Calculated properties

* Al3PtTi2 (P63/mmc): MACE-MPA-0 (machine-learned potential) E_form -0.7 eV atom⁻¹
* O4VW (110) surface (I41md), d_slab = 7.1 Å: r²SCAN ⟨d_NN⟩ 1.879 Å, film thickness measured between the outermost atomic centers 7.277 Å, closest atom–atom distance 1.842 Å
* GaI5Na4 (100) surface (C2/m), d_slab = 13.1 Å: HSE ⟨d_NN⟩ 3.058 Å, film thickness measured between the outermost atomic centers 11.98 Å, closest atom–atom distance 2.926 Å
* Br4FeMn (R-3m), chlorine substituting for bromine (next to 3 Mn), 1 of 16 replaced: rVV10 (remark: doubtful) substitution energy E_sub -0.3 eV
* Al5Ga2InSe4Te4 (Pm): HSE06+D3 mean In–neighbor distance (4 nearest neighbors) 2.747 Å, mean Al–neighbor distance (4 nearest neighbors) 2.569 Å
* sigma-nickel pyrophosphate (010) surface, d_slab = 14.7 Å: BEEF-vdW (remark: not the ground state; doubtful: it includes the strain energy of another functional's geometry) surface energy σ 0.5 J/m^2
* Co8W (I4/mmm): WC density of states within about 0.4 eV of the Fermi energy 1.304 states/eV per atom, DOS spin polarization near E_F -47.05 %, maximum spin magnetic moment on a single atom 1.311 μ_B
* Cu2GeHgSe2Te2 (C2), thallium substituting for mercury, 1 of 4 replaced: PET-OMAD-S (machine-learned potential) substitution energy E_sub 0.3 eV
* AlInMgO6Sn (R3): MACE-MPA-0 (machine-learned potential) E_form -2.3 eV atom⁻¹
* Mo3MnGa2C2 (P3m1), neutral N interstitial, 32-atom cell: BEEF-vdW density of states within about 0.4 eV of the Fermi energy 0.539 states/eV per atom, DOS spin polarization near E_F -11.22 %, net spin magnetic moment per cell 8.117 μ_B, maximum spin magnetic moment on a single atom 2.514 μ_B
* IPoSb (C2/m), selenium substituting for iodine, 1 of 12 replaced: BEEF-vdW (remark: doubtful: it includes the strain energy of another functional's geometry) substitution energy E_sub 1.1 eV
* Pd2RhV2 (I4/mmm): GGA-PBEsol second-order elastic constant C33 359.2 GPa, second-order elastic constant C44 117.5 GPa, ν_VRH 0.308, polycrystalline longitudinal sound velocity 5.981 km/s, speed of sound (shear waves, polycrystal) 3.153 km/s, θ_D from elastic constants 439.5 K
* CuHfP2 (P4/nmm): WC second-order elastic constant C33 226.8 GPa, second-order elastic constant C44 66.98 GPa, ν_VRH 0.299, polycrystalline longitudinal sound velocity 5.342 km/s, speed of sound (shear waves, polycrystal) 2.860 km/s, θ_D from elastic constants 389.5 K
* Sb4Te3 (C2/m): HSE calculated occupied-unoccupied gap 0.020 eV
* AgInSeTe (11-20) surface (R3m), d_slab = 4.4 Å: LDA calculated band-gap energy 1.6 eV
* Cu5In (Cmmm): r²SCAN calculated band-gap energy 0.0 eV
* AuLa8Zn2 (P-1): HSE density of states within about 0.4 eV of the Fermi energy 0.852 states/eV per atom
* GaInN5Sc3 (Imm2): r²SCAN mean atomic volume 11 A^3/atom
* Ge6Hf2Ta (001) surface (C222), d_slab = 13.8 Å: HSE03 work function φ 3.8 eV
* As2GeHf6 (P31m), titanium substituting for hafnium (12-fold site), 1 of 18 replaced: r²SCAN substitution energy E_sub -0.3 eV
* HfSnPtS6 (P3m1): r2SCAN+D3(BJ) lattice parameter a 3.606 Å, lattice parameter c 17.04 Å
* CaLa2ThN4 (I4/mmm), (100) surface, 7.7 Å film: HSE VBM depth below vacuum 3.3 eV
* MoN2 (molybdenum dinitride) (P-6m2): PBE0 calculated width of the largest electronic gap close to E_F 1.757 eV, calculated occupied-unoccupied gap 1.757 eV
* FePd4 (I4/m): r²SCAN mean atomic volume 15 A^3/atom
* CN2Nb6 (10-10) surface (P-31m), d_slab = 13.8 Å: r2SCAN+SOC (remark: doubtful: it includes the strain energy of another functional's geometry) surface energy σ 2.8 J/m^2
* Ni3CuAl2 (P4/mmm), (110) surface, 4.1 Å film: HSE (remark: doubtful: it includes the strain energy of another functional's geometry) surface energy σ 1.7 J/m^2
* Cu3Sn (P63/mmc), platinum substituting for tin, 1 of 6 replaced: r²SCAN density of states within about 0.4 eV of the Fermi energy 0.296 states/eV per atom
* ordered Mn2Ga0.5Al0.5 (100) surface (Cmmm), d_slab = 3.9 Å: HISS work function φ 4.5 eV
* Al3As4In2P (010) surface (Cm), d_slab = 8.2 Å: HSE calculated band-gap energy 1.9 eV
* CoSbSc4 (001) surface (C2/c), d_slab = 12.6 Å: r2SCAN+rVV10 work function φ 3.3 eV
* VRuO3 (P-1), (010) surface, 8.5 Å film: GGA-PBEsol net spin moment 0.0 μB/atom
* Br4Cs2I2Sn (I4/mmm), neutral missing bromine atom, 36-atom cell, μ_i = μ_i(pure element): rev-vdW-DF2 (remark: doubtful: it includes the strain energy of another functional's geometry) formation enthalpy 1.4 eV